monoclinic InScN2 in Cm
functional: PBEsol
mean distance d_avg of the 4 nearest atoms from the Sc site: 2.094 Å

monoclinic GaSc2BN4 in Pm
functional: PBEsol
mean distance d_avg of the 4 nearest atoms from the Sc site: 2.170 Å

tetragonal YScAl2O6 in I-42m
functional: PBE
remark: doubtful
mean distance d_avg of the 4 nearest atoms from the Sc site: 2.188 Å

monoclinic ScGa2Al3N6 in Cm
functional: PBE
mean distance d_avg of the 4 nearest atoms from the Sc site: 2.076 Å